First-principles data

amorphous Ga-Zn oxide (Ga:Zn = 5:1), O atom (neighbours Ga at 1.84 Å (which has 3 O), Ga at 1.87 Å (4 O), Ga at 1.94 Å (5 O); 2.93 Å from the defect) at an O vacancy with one H 2.5 Å away (charge 0; as H on metal; the missing O was bonded to 2 Ga and 1 Zn; the metals nearest to the vacant site are Ga at 1.7 Å, Ga at 1.8 Å, Zn at 2.4 Å, Ga at 2.9 Å and Ga at 3.1 Å) by LAK on r²SCAN geometries (remark: not checked against measurements; a learned potential made the glass; this form is never the stable one in HSE06) → isotropic hyperfine interaction constant of the ¹⁷O nucleus -42.3 MHz, smallest-magnitude principal component of the oxygen-17 hyperfine interaction -31.1 MHz, ¹⁷O hyperfine tensor eigenvalue of second-largest magnitude -31.3 MHz, largest-magnitude principal component of the oxygen-17 hyperfine interaction -64.5 MHz
non-crystalline InGaZnO<sub>4</sub> formed by cooling at 270 kelvin per picosecond, O atom (neighbours Ga at 1.89 Å (which has 3 O), In at 2.06 Å (4 O), In at 2.21 Å (6 O); 2.41 Å from the defect) at an O vacancy holding one H (charge 0; as H on metal; the missing O was bonded to 2 In and 1 Ga; nearest metals Ga at 1.9 Å, In at 2.3 Å, Zn at 2.7 Å, In at 2.7 Å and In at 3.6 Å) by r2SCAN (remark: not checked against measurements; a learned potential made the glass; it may ionize in a larger cell; this form is never the stable one in HSE06) → isotropic hyperfine interaction constant of the ¹⁷O nucleus -78.0 MHz, smallest-magnitude principal component of the oxygen-17 hyperfine interaction -66.0 MHz, ¹⁷O hyperfine tensor eigenvalue of second-largest magnitude -67.0 MHz, largest-magnitude principal component of the oxygen-17 hyperfine interaction -101 MHz